First-principles data

compound; symmetry; system; method; result
Sb2S2Te; R3m; -; r2SCAN+D3(BJ); directionally averaged hole effective mass (harmonic mean) 0.307 mₑ
Al1 In1 O3; R3, #146; neutral Al monovacancy (site 1 of 2), calculated in a cell of 40 atoms; DFT (r2SCAN); "avg. 1NN radial relaxation around the defect (+ outward, − inward) 0.154 Å; largest displacement of a host atom 0.288 Å"